* O vacancy near the SiO₂/4H-SiC interface on the polar basal-plane faces, 1.7 Å from the C-face 4H-SiC (0001̄) interface (interface 2) into the amorphous SiO₂, bonded to 2 Si: HSE06 (remark: one site in one model; a metastable level; this method missed its lab check) transition level above valence band of amorphous SiO2 (+1/0) 3.08 eV, transition level below conduction band of amorphous SiO2 (+1/0) 4.39 eV
* amorphous Si2N2O, reaction Si-N + H2O → Si-OH + H-N of one molecule with one Si-N bond, at one 1.75 Å bond picked as typical, with the attacked Si bonded to 4 N, and the leaving N to 3 Si at angles of 109° and 121° to the bond: PBE0-D3(BJ) on r²SCAN+rVV10 geometries (remark: a learned potential made the glass) calculated gap of the cell at Γ (before the molecule comes) 5.91 eV, calculated gap of the cell at Γ (with the molecule beside it, before it reacts) 6.00 eV
* the gas-phase dissociative electron attachment e⁻ + AsH2(SiMe3) → AsH2⁻ + SiMe3: PBE0-D3(BJ)//ωB97X-D3(BJ) (remark: not checked against measurements) thermochemical threshold energy at 0 K 1.74 eV
* Si-N bond breaking by HF (aqueous, SiO_xN_y cluster model Si(OSiH₃)(NH₂)₂-NHSiH₃), 3 extra explicit H2O, [etchant] = 1 M, associative alternative to the lowest pathway found: LC-ωPBE-D3(BJ)/SMD//B3LYP-D4 (remark: this method missed its lab check; ωB97M-V's Si-N barriers are far below those from measured etch rates) Gibbs energy barrier at 25 °C (largest rise from the reactants or any minimum reached first) 71.3 kJ/mol
* Hf₀.₅Zr₀.₅O₂ with the monoclinic P21/c structure and 6.25% cationic substitution by Ge, epitaxially strained to the (111) plane of the polar phase at +1% biaxial strain, in its own lowest-energy orientation, single Hf₁₅Zr₁₅Ge₂O₆₄ SQS: LDA (remark: not checked against measurements; the monoclinic phase is strongly distorted) energy relative to the polar Pca21 film 47.7 meV per formula unit
* CH₃⁺ + CH₂I + 2e⁻ fragmentation channel of gas-phase C₂H₅I under electron impact, parent molecule: iodoethane: B2GP-PLYP-D3(BJ)//ωB97X-D3(BJ) (remark: this method's mean absolute error is over its lab check's limit) thermochemical threshold energy at 0 K 13.51 eV
* gaseous Te(SH), name: (sulfanyl)tellurium: ωB97X-D3(BJ) harmonic wavenumber (mode 1 of 3 in ascending order) 414 cm-1, harmonic wavenumber (mode 2 of 3 in ascending order) 813 cm-1, harmonic wavenumber (mode 3 of 3 in ascending order) 2731 cm-1
* Rh self-diffusion along the Σ5 (001) twist grain boundary in fcc Rh: PBEsol (remark: the same calculation in r2SCAN missed its lab check; may depend on the cell's width) formation energy of the Rh self-interstitial 1.78 eV
* the gas-phase dissociative electron attachment e⁻ + MoCp(NH2)2 → MoCp(NH2)⁻ + NH2: r²SCAN-D4//ωB97X-D3(BJ) (remark: not checked against measurements; a ground state's spin is unsure) thermochemical threshold energy at 0 K 2.80 eV
* wurtzite AlN [P63mc], Sn on Al's site, net spin 0 μB at charge +1 and 1 μB at charge 0: DD-r²SCAN (remark: one charge is never the lowest (negative U); such values missed their lab check) emission width at 0 K (hole capture at charge 0) 0.59 eV
* amorphous In-Ga-Zn oxide (In:Ga:Zn = 3:1:1), O atom (bonded to 2 In, 1 Ga and 1 Zn; 3.21 Å from the defect) at an O vacancy holding one H (charge +1; as H on metal; the missing O was bonded to 2 In and 2 Zn; nearest metals Zn at 1.8 Å, In at 2.2 Å, Zn at 2.6 Å, In at 3.1 Å and Ga at 3.1 Å): LAK on r²SCAN geometries (remark: such values missed their lab check; a learned potential made the glass) quadrupole coupling C_Q of ¹⁷O 2.72 MHz
* amorphous SiO₂ slab bearing 4.1 OH per square nanometer of surface, band of the torsion of OH bonded to Si (one mode per cell) at the reacting site before the step O-H* + Hf(NEtMe)4 → O-Hf(NEtMe)3* + HNEtMe, simulation cell of 1.5 nm²: rev-vdW-DF2 (remark: such values missed their lab check in r2SCAN+rVV10; one small patch, and a learned potential made the glass; less sure, as it couples to atoms that were held) harmonic wavenumber 508 cm-1
* Ir(111), with a quarter layer of O in fcc hollows (2×2), Cl atom (bonded to Ir of the surface; accepting an H bond from O) of reacted SiHCl3 (split into Cl2Si (on Ir and O), H (on O) and Cl (on Ir)), coverage 0.98 per nm²: RPBE ΔSCF on r²SCAN+rVV10 geometries (remark: not checked against measurements; other products may be lower) core-level Cl 2p3/2 binding-energy shift (relative to Cl bonded to Si in gaseous SiHCl3, after adding the adsorbate-free surface's work function) -3.62 eV
* zinc-blende Si₀.₅Ge₀.₅, Bᵢ center, ordered alloy, total magnetic moment 1 μB for q = 0 and 0 μB for q = -1, metastable configuration for q = -1: HSE06 + one-dimensional multiphonon theory (remark: one charge is never the lowest (negative U); a lower electronic state was found; such values missed their lab check badly, and real capture can be far faster) direct multiphonon capture cross-section at 300 K (electron capture at charge 0) 1.9e-14 cm², direct multiphonon capture cross-section at 150 K (electron capture at charge 0) 2.5e-14 cm², direct multiphonon capture cross-section at 450 K (electron capture at charge 0) 1.5e-14 cm², direct multiphonon capture coefficient at 300 K (electron capture at charge 0) 3.9e-07 cm³/s, activation energy of the capture cross-section near 300 K (electron capture at charge 0) -0.02 eV
* second intermediate in the aqueous cleavage of the Zr-O bond of Zr(OH)3-OZr(OH)3 (a cluster model of ZrO2) by two HF, 3 further explicit waters, etchant at 1 mol/L, its parts already together, a path on which the metal first binds the new group; at this point: with the bond whole and a new group other than water on the metal: ωB97M-V/SMD//B3LYP-D4 Zr-O Wiberg bond order (bond to the leaving group) 0.46, intrinsic atomic orbital charge on the central Zr 1.83 e, intrinsic atomic orbital charge on the leaving O -0.82 e
* the reaction CH2CHCCH2O* → CHCHCCH2O* + H* on Ru(10-11): r²SCAN+rVV10//rev-vdW-DF2 (remark: the same calculation in rev-vdW-DF2 missed its lab check) activation barrier from the adsorbed reactant 0.28 eV